DFT-r2SCAN predicts that cubic TiN (space group Fm-3m) (relaxed [111] tensile loading at a fixed hydrostatic pressure of −2 GPa, stress and strain measured from equilibrium at that pressure) has a distance between the Ti-N neighbours that the load stretches most (at 0% tensile strain) of 2.121 Å, a distance between the Ti-N neighbours that the load stretches most (at 1% tensile strain) of 2.124 Å, a distance between the Ti-N neighbours that the load stretches most (at 2.5% tensile strain) of 2.130 Å, a distance between the Ti-N neighbours that the load stretches most (at 5% tensile strain) of 2.141 Å, a distance between the Ti-N neighbours that the load stretches most (at 7.5% tensile strain) of 2.154 Å and a distance between the Ti-N neighbours that the load stretches most (at 10% tensile strain) of 2.167 Å.